Compound  System  Method  Remark  Result
Al_6 cluster on TiN(111) with NH at 100% of the next-layer N sites  most favorable adsorption geometry found, cluster unreacted with the surface  RPBE  the same calculation in r2SCAN+rVV10 missed its lab check; an idealized termination  energy gain per atom on clustering of isolated adatoms (positive if clustering is favourable) -0.19 eV; E_detach (one atom to an isolated adatom) -0.44 eV; excess energy per atom relative to the bulk metal 0.52 eV; binding energy per atom relative to free atoms (positive = bound) 2.64 eV; ΔE of fission into supported clusters of size 4 and 2 -0.45 eV; ΔE of fission into supported clusters of size 3 and 3 0.02 eV
GaN(10-10)-supported Mo_5 cluster (bare support)  most favorable adsorption geometry found, cluster unreacted with the surface  rev-vdW-DF2  the same calculation in r2SCAN+rVV10 missed its lab check  energy gain per atom on clustering of isolated adatoms (positive if clustering is favourable) 1.50 eV; excess energy per atom relative to the bulk metal 1.92 eV; binding energy per atom relative to free atoms (positive = bound) 4.83 eV
a 3-atom Rh cluster on bare bixbyite In2O3(111)  lowest form found, including any reaction with the surface  rev-vdW-DF2  the same calculation in r2SCAN+rVV10 missed its lab check; it reacts with the surface, and a lower structure may well be missing  energy gain per atom on clustering of isolated adatoms (positive if clustering is favourable) 0.92 eV; excess energy per atom relative to the bulk metal 1.94 eV; binding energy per atom relative to free atoms (positive = bound) 4.17 eV
Cu_3 cluster adsorbed on W(110)  most favorable adsorption geometry found, cluster unreacted with the surface  RPBE  the same calculation in r2SCAN+rVV10 missed its lab check  energy gain per atom on clustering of isolated adatoms (positive if clustering is favourable) 0.10 eV; E_detach (one atom to an isolated adatom) 0.17 eV; excess energy per atom relative to the bulk metal -0.13 eV; binding energy per atom relative to free atoms (positive = bound) 3.17 eV
3-atom copper cluster adsorbed on the hydrogen-passivated 4H-SiC(0001) surface (one H per outermost Si)  most favorable adsorption geometry found, cluster unreacted with the surface  DFT (PBEsol)  the same calculation in r2SCAN+rVV10 missed its lab check; rests on an intact structure that is metastable against reacting with the surface; a cluster reacted with the surface in this method  energy gain per atom on clustering of isolated adatoms (positive if clustering is favourable) 0.97 eV; E_detach (one atom to an isolated adatom) 1.42 eV; excess energy per atom relative to the bulk metal 2.08 eV; binding energy per atom relative to free atoms (positive = bound) 1.99 eV
a 6-atom W cluster on monolayer 1T-PtSe2  lowest form found, unreacted with the surface  rev-vdW-DF2  the same calculation in r2SCAN+rVV10 missed its lab check; a larger cell may hold a lower, longer shape; includes a reaction with the surface; rests on an intact structure that is metastable against reacting with the surface  energy gain per atom on clustering of isolated adatoms (positive if clustering is favourable) -1.15 eV
Co_3 cluster adsorbed on Ta(110)  most favorable adsorption geometry found, cluster unreacted with the surface  r2SCAN+rVV10  this method missed its lab check  energy gain per atom on clustering of isolated adatoms (positive if clustering is favourable) 0.02 eV; E_detach (one atom to an isolated adatom) 0.06 eV; binding energy per atom relative to free atoms (positive = bound) 4.67 eV
graphene-supported Cu_5 cluster  most favorable adsorption geometry found, cluster unreacted with the surface  rev-vdW-DF2  the same calculation in r2SCAN+rVV10 missed its lab check  energy gain per atom on clustering of isolated adatoms (positive if clustering is favourable) 1.50 eV; E_detach (one atom to an isolated adatom) 1.98 eV; excess energy per atom relative to the bulk metal 1.70 eV; binding energy per atom relative to free atoms (positive = bound) 1.90 eV; ΔE of fission into supported clusters of size 3 and 2 1.67 eV